With Stillinger-Weber (force field), we obtain for Zn4SSe3 in P3m1 (-1.5% biaxial strain in the (0001) plane) an elastic strain energy of 4.038 meV/atom and a mean in-plane stress σ∥ (positive = tensile) of -2.044 GPa.

With r²SCAN+SOC, we obtain for InGaAsSb in #25 a calculated band gap Eg of 0.00 eV.

Calculations on BaCdPt2In in F222 with hybrid DFT (HSE06) (remark: without LO-TO splitting) yield a highest Γ-point phonon frequency of 140 1/cm.

Calculations on Ag2Pt3Sr in #191 with DFT (PBEsol) yield a calculated band gap Eg of 0.00 eV.

Calculations on LaZnGa in Ima2 with rev-vdW-DF2 yield a density of electronic states g(E) within roughly 0.2 eV on either side of the Fermi level of 0.506 states/eV per atom.

With SevenNet-l3i5 (machine-learned potential), we obtain for AlPt2CdBa in #119 a Hill-averaged shear modulus GH of 17.11 GPa, a Young's modulus (Voigt–Reuss–Hill average) of 47.73 GPa, an elastic constant C11 of 91.85 GPa, an elastic constant C12 of 65.29 GPa, an elastic constant C13 of 68.02 GPa and an elastic constant C33 of 93.90 GPa.

Calculations on SnNbSe2 in #187 with DFT (r2SCAN) yield a unit-cell edge length a of 3.452 Å, a c of 9.195 Å, a density of 6.465 g/cm3, an average nearest-neighbor distance of 2.680 Å and a mean separation ⟨d⟩ between niobium and its 6 closest neighbors of 2.595 Å.

Calculations on ZnCd2SeTe2 in #119 with B1WC (remark: doubtful: the k-mesh, or the interpolation on it, may be too coarse) yield a calculated band gap Eg of 1.40 eV.

Calculations on In3Cu2TiZr2 in #38 with PET-OMat-S (machine-learned potential) (remark: without LO-TO splitting) yield a highest Γ-point phonon frequency of 213 1/cm.

With hybrid DFT (HSE06), we obtain for InGa2As3 in C222 a calculated minimum direct band gap of 0.835 eV.

With MACE-MPA-0 (machine-learned potential), we obtain for Ni2Pd2GeSi in #99 an incompressibility of 153 GPa.

Calculations on Al2Ga3In3Sb8 in #160 with PET-OMAD-S (machine-learned potential) yield a Hill-averaged shear modulus GH of 23.43 GPa, a Young's modulus (Voigt–Reuss–Hill average) of 59.89 GPa, an elastic constant C11 of 80.08 GPa, an elastic constant C12 of 28.48 GPa, an elastic constant C13 of 25.03 GPa and an elastic constant C33 of 87.92 GPa.

With PET-MAD-S 1.6 (machine-learned potential), we obtain for ZnAu3Y4 in #123 an incompressibility of 76 GPa.

With DFT (PBEsol), we obtain for Zr4BN3 in Pm-3m a calculated band gap Eg of 0.00 eV.

With PET-OMat-S (machine-learned potential), we obtain for ZnMg3O4 in #12 (under biaxial strain of -0.8% in the (010) plane) an elastic strain energy of 1.322 meV/atom and a mean in-plane stress σ∥ (positive = tensile) of -2.778 GPa.

Calculations on CdPtSn2O6 in Cmmm (at 3 GPa) with DFT (r2SCAN) yield a d_max from Sn to its first coordination shell of 2.075 Å and a volume strain εV of -1.599 %.

With r²SCAN+rVV10, we obtain for RhAuMg2 in #123 a density of electronic states g(E) within roughly 0.2 eV on either side of the Fermi level of 0.257 states/eV per atom.

With DFT (PBEsol), we obtain for Rh2CaO6 in #162 a net magnetic moment μ of 0.21 Bohr magnetons per atom.

With rVV10, we obtain for Ta3Ti in #71 (8 GPa) a density of electronic states g(E) within roughly 0.2 eV on either side of the Fermi level of 1.662 states/eV per atom and an average Fermi velocity of 3.432 10⁵ m/s.

Calculations on Sc2BiLaO6 in #146 with r²SCAN+D3(BJ)-ATM yield a direction-averaged hole mass mh (harmonic mean) of 5.711 m0.

With MS2, we obtain for PbSrBa2Te2S2 in #10 (remark: doubtful) a direction-averaged hole mass mh (harmonic mean) of 0.546 m0.

With rVV10, we obtain for NiCoF2Br2 in #6 a maximum phonon frequency at Γ (simulation cell) of 355.3 1/cm, a max. atomic spin moment ms of 2.521 μ_B and a CoFBr–NiFBr mixing energy (P21/m endmembers as reference) of 6.853 meV/atom.

Calculations on LiCo5 in #123 with PET-OMat-S (machine-learned potential) yield a lowest optical phonon frequency at Γ (imaginary shown as negative) of 91.01 1/cm.

With SG4, we obtain for TaNb2Sb3 in Imm2 (at 6 GPa) a volume per atom of 19.8 Å³ per atom.